Computed values

amorphous InGaZnO4, O atom (bonded to 4 In at 2.11 to 2.35 Å), defect-free, quenched sample 8; LAK on r²SCAN geometries (remark: such values missed their lab check; a learned potential made the glass); ¹⁷O NMR quadrupolar coupling parameter C_Q: 2.47 MHz